DFT results

| formula | case | functional | remark | log10 of the first-order rate constant for reaction of the adsorbed species, in s⁻¹, at 250 °C |
|---|---|---|---|---|
| amorphous SiO2 (OH density 4.1 nm⁻²) bearing the surface product of Mo(CO)6 → Mo(CO)5* + CO | reaction Mo(CO)5* + H2 → Mo(CO)4(H2)* + CO, 1.45 nm² cell, gas at 10 Pa | transition-state theory on optB88-vdW//r2SCAN+rVV10 | not checked against measurements; a higher saddle may lie on the way; an unconfirmed saddle; from a constrained structure, not a true saddle; one patch of a glass that a learned potential made; the slab has a lower form | -1.6 |
| amorphous Al2O3 with 7.2 OH per nm² | reaction Ru(tmm)(CO)3 → Ru(tmm)(CO)2* + CO (Ru(tmm)(CO)3 = tricarbonyl(trimethylenemethane)ruthenium) at a full inhibitor layer of butylphosphonic acid (bound by BuPO3H2 + OH* → PC4H10O3* + H2O; 5.4 per nm²), 1.11 nm² cell, gas at 10 Pa | transition-state theory on ωB97M-V//r2SCAN+rVV10 | not checked against measurements; a structure isn't fully relaxed; a surface atom is drawn up, over an unknown barrier; from a constrained structure, not a true saddle; one patch of a glass that a learned potential made; the reference layer relaxed to a lower form; the slab has a lower form; with estimated vibrations | -135.1 |
| amorphous Si3N4 with 4.3 NH2 and 4.3 NH per nm² | reaction Ru(tmm)(CO)3 → Ru(tmm)(CO)2* + CO (Ru(tmm)(CO)3 = tricarbonyl(trimethylenemethane)ruthenium) at a full inhibitor layer of 1,2,4-triazole (bound by triazole + NH2* → C2H2N3* + NH3; 3.4 per nm²), less one molecule per cell,, 1.16 nm² cell, gas at 10 Pa | transition-state theory on optB88-vdW//r2SCAN+rVV10 | not checked against measurements; its edge-sharing tetrahedra may be unusually reactive; one patch of a glass that a learned potential made; the slab has a lower form; with estimated vibrations | -4.7 |